NbWSe2Te2 [P3m1], neutral Nb-on-W antisite, 24-atom cell | PBEsol (remark: doubtful) | density of states within about 0.4 eV of the Fermi level: 0.586 states/eV per atom
tantalum tungsten molybdenum sulfide TaWMo2S8 [Pmm2] | LDA | density of states within about 0.4 eV of the Fermi level: 0.281 states/eV per atom
In3PSb2 [P3m1], Ge substituting for Sb (site 2 of 2), 25% Ge | LDA | density of states within about 0.4 eV of the Fermi level: 0.210 states/eV per atom
manganese iron germanide MnFe2Ge [R-3m] | r2SCAN | density of states within about 0.4 eV of the Fermi level: 0.853 states/eV per atom | spin polarisation near the Fermi level: -27.22 % | largest spin moment on one atom: 3.264 μB